DFT results

1. Al3 Nb1 in I4/mmm, Zn_Nb center, rich limits from the elemental reference phases or the onset of spontaneous vacancy formation, neglecting secondary compound phases: optB86b-vdW on r2SCAN geometries (remark: not checked against measurements) solution energy of Zn under Nb-rich conditions, relative to bulk Zn 2.87 eV, solution energy of Zn under Al-rich conditions, relative to bulk Zn 1.19 eV
2. Nb4N3 in I4/mmm, Cl trapped at a vacancy of Nb, the lowest of the inequivalent Nb sites, Cl next to 5 Nb and 8 N, including the vacancy's formation, Cl taken from HCl with release of H2, removed Nb referred to the pure element: DFT-r2SCAN (remark: not checked against measurements) solution energy E_sol excluding zero-point energy 2.35 eV, ZPE-corrected solution energy 2.35 eV
3. TiAlN2 in I41/amd, P trapped at a vacancy of Al, P next to 3 N, one Ti atom moved from its own site to a site of Al, including the vacancy's formation, P taken from PH3 with release of H2, removed Al referred to the pure element: RPBE on rescaled r2SCAN geometries (remark: not checked against measurements) solution energy E_sol excluding zero-point energy 4.40 eV, energy of dissolution (r2SCAN ZPVE included) 4.24 eV
4. Pd2Si in P-62m, Nb on Si's site, the lowest of the inequivalent sites, rich limits set by the pure elements or spontaneous vacancies, ignoring other compounds: optB86b-vdW on r2SCAN geometries (remark: not checked against measurements) solution energy of Nb under Pd-rich conditions, relative to bulk Nb -0.04 eV, solution energy of Nb under Si-rich conditions, relative to bulk Nb 1.98 eV
5. an extra In atom in amorphous LaAlO3, charge +3, Fermi level at mid-gap, mean over cells' lowest sites: HSE06 on r2SCAN geometries (remark: not checked against measurements; a learned potential made the glass) solution energy relative to a free In atom -1.67 eV
6. B2 Nb1 in P6/mmm, Y_Nb center: RPBE on r2SCAN geometries (remark: not checked against measurements) heat of solution of yttrium (references: bulk Y and bulk Nb) 0.33 eV
7. N1 Ta1 in P-6m2, Rh_Ta center: DFT-r2SCAN (remark: not checked against measurements) heat of solution of rhodium (references: bulk Rh and bulk Ta) 3.77 eV
8. Si2 Ti1 in Fddd, Sc_Ti center, rich limits from the elemental reference phases or the onset of spontaneous vacancy formation, neglecting secondary compound phases: optB86b-vdW on r2SCAN geometries (remark: not checked against measurements) solution energy of Sc under Ti-rich conditions, relative to bulk Sc 0.71 eV, solution energy of Sc under Si-rich conditions, relative to bulk Sc -0.94 eV
9. C1 Ti1 in Fm-3m, Ca_Ti center, rich limits from the elemental reference phases or the onset of spontaneous vacancy formation, neglecting secondary compound phases: DFT-r2SCAN (remark: not checked against measurements) solution energy of Ca under Ti-rich conditions, relative to bulk Ca 4.40 eV, solution energy of Ca under C-rich conditions, relative to bulk Ca 3.60 eV
10. C1 Nb1 in Fm-3m, Sn_Nb center: RPBE on r2SCAN geometries (remark: not checked against measurements; the ideal crystal is unstable in this method) heat of solution of tin (references: bulk Sn and bulk Nb) 5.38 eV
11. interstitial Ir in amorphous MgSiO₃, q = +3, midgap Fermi level, mean over the most stable site in each supercell: r2SCAN+rVV10 on r2SCAN geometries (remark: not checked against measurements; a learned potential made the glass) solution energy referenced to bulk Ir 6.06 eV, solution energy relative to a free Ir atom -1.52 eV
12. Al3 Ni2 in P-3m1, boron trapped by the aluminum vacancy, Al vacancy plus B, lowest of the inequivalent sites, 6 Ni and 6 Al around it, vacancy formation energy included, B from α-rhombohedral B, removed Al relative to pure Al: DFT-r2SCAN (remark: not checked against measurements) solution energy E_sol excluding zero-point energy 2.10 eV
13. N1 Nb2 in P-31m, Irᵢ center: optB86b-vdW on r2SCAN geometries (remark: not checked against measurements; a lower, disordered structure isn't counted) solution energy of Ir relative to bulk Ir 5.81 eV
14. W in Im-3m, Rh on W's site: optB86b-vdW on r2SCAN geometries (remark: not checked against measurements) solution energy of Rh relative to bulk Rh 0.86 eV
15. Al1 Ru1 in Pm-3m, Sc_Ru center: DFT-r2SCAN (remark: not checked against measurements) heat of solution of scandium (references: bulk Sc and bulk Ru) 0.24 eV
16. MoN in Pnma, interstitial Sn: RPBE on r2SCAN geometries (remark: not checked against measurements; the perfect host can distort, which makes this less sure; it pushes an atom of Mo off its site) solution energy of Sn relative to bulk Sn 10.55 eV
17. Au in Fm-3m, Cr on Au's site: PBEsol on r2SCAN geometries (remark: not checked against measurements) solution energy of Cr relative to bulk Cr 0.25 eV
18. interstitial Co in amorphous MgSiO₃, q = +1, midgap Fermi level, mean over the most stable site in each supercell: PBEsol on r2SCAN geometries (remark: not checked against measurements; a learned potential made the glass; the glass settled further in some cells) solution energy referenced to bulk Co 2.30 eV, solution energy relative to a free Co atom -3.52 eV
19. vitreous TiSi₂O₆, one H2O molecule, lowest-energy interstitial site of one cell, centre 2.14 Å from the nearest pristine host atom, shortest contact with the host O···Ti 2.24 Å: rev-vdW-DF2 on r2SCAN+rVV10 geometries (remark: not checked against measurements; a learned potential made the glass; bonds of the glass change) incorporation energy E_inc (free-gas reference, negative means bound) -0.83 eV
20. interstitial Ir in amorphous ZrSiO₄, q = +3, midgap Fermi level, mean over the most stable site in each supercell: HSE06 on r2SCAN geometries (remark: not checked against measurements; a learned potential made the glass) solution energy relative to a free Ir atom -3.01 eV
21. B2 Zr1 in P6/mmm, Pt_B center, rich limits from the elemental reference phases or the onset of spontaneous vacancy formation, neglecting secondary compound phases: DFT-r2SCAN (remark: not checked against measurements; may not be converged with the cell's size) solution energy of Pt under Zr-rich conditions, relative to bulk Pt 1.89 eV, solution energy of Pt under B-rich conditions, relative to bulk Pt 3.49 eV
22. B2 Ta1 in P6/mmm, chlorine trapped by the tantalum vacancy, Cl with 10 B and 2 Ta neighbors, incl. vacancy formation, μ_Cl from HCl with H₂ released, μ_Ta from pure Ta: RPBE on rescaled r2SCAN geometries (remark: not checked against measurements; the real crystal is probably full of vacancies, unlike this ideal one) solution energy E_sol excluding zero-point energy 7.74 eV, energy of dissolution (r2SCAN ZPVE included) 7.75 eV
23. Si2 W1 in I4/mmm, phosphorus trapped by the silicon vacancy, P adjacent to 5 W and 9 Si, including the cost of creating the Si vacancy, relative to gas-phase P2 and pure silicon: DFT-r2SCAN (remark: not checked against measurements; vacancy energies converge slowly with the cell's size in this crystal) solution energy E_sol excluding zero-point energy -0.51 eV, ZPE-corrected solution energy -0.47 eV
24. Al1 N1 Ti2 in P6₃/mmc, carbon trapped by the nitrogen vacancy, C adjacent to 6 Ti, counting the cost of creating the vacancy, diamond as C source, pure N as sink for the removed atom: PBEsol on rescaled r2SCAN geometries (remark: not checked against measurements) solution energy E_sol excluding zero-point energy 1.96 eV
25. ScAl in Pm-3m, Y on Al's site, rich limits set by the pure elements or spontaneous vacancies, ignoring other compounds: DFT-r2SCAN (remark: not checked against measurements) solution energy of Y under Sc-rich conditions, relative to bulk Y 0.74 eV, solution energy of Y under Al-rich conditions, relative to bulk Y 1.73 eV
26. Ni1 Si2 in Fm-3m, Ga_Ni center: RPBE on r2SCAN geometries (remark: not checked against measurements) heat of solution of gallium (references: bulk Ga and bulk Ni) 3.16 eV
27. Si2 Zr1 in Cmcm, Nb_Zr center, rich limits from the elemental reference phases or the onset of spontaneous vacancy formation, neglecting secondary compound phases: PBEsol on r2SCAN geometries (remark: not checked against measurements) solution energy of Nb under Zr-rich conditions, relative to bulk Nb 0.94 eV, solution energy of Nb under Si-rich conditions, relative to bulk Nb -1.33 eV
28. Al1 Ni3 in Pm-3m, Brᵢ center, energetically most favorable site, Br–Ni coordination number 6, host Ni moved off regular sites, Br supplied by HBr releasing H₂: DFT-r2SCAN (remark: not checked against measurements; run without spin, though r2SCAN would give the crystal moments; the small cell strains the interstitial, raising its energy) solution energy E_sol excluding zero-point energy 6.33 eV, ZPE-corrected solution energy 6.36 eV
29. Mo1 Si2 in I4/mmm, chlorine trapped by the silicon vacancy, Cl adjacent to 5 Mo and 9 Si, including the cost of creating the Si vacancy, relative to gas-phase Cl₂ and pure silicon: r2SCAN+rVV10 on rescaled r2SCAN geometries (remark: not checked against measurements; vacancy energies converge slowly with the cell's size in this crystal) solution energy E_sol excluding zero-point energy 3.56 eV, energy of dissolution (r2SCAN ZPVE included) 3.58 eV
30. interstitial Cr in amorphous Si₃N₄, for q = 0, averaged over cells with only the lowest-energy site of each counted: DFT-r2SCAN (remark: not checked against measurements; a learned potential made the glass; the guest binds to a flaw of the glass in some cells; the glass settled further in some cells) solution energy referenced to bulk Cr 0.43 eV, solution energy relative to a free Cr atom -3.06 eV
31. interstitial Ir in amorphous Hf₂Si₂O₅N₂, q = +1, midgap Fermi level, mean over the most stable site in each supercell: DFT-r2SCAN (remark: not checked against measurements; a learned potential made the glass) solution energy referenced to bulk Ir 2.93 eV, solution energy relative to a free Ir atom -4.17 eV
32. C1 Ta2 in P-3m1, Ptᵢ center: PBEsol on r2SCAN geometries (remark: not checked against measurements) solution energy of Pt relative to bulk Pt 4.98 eV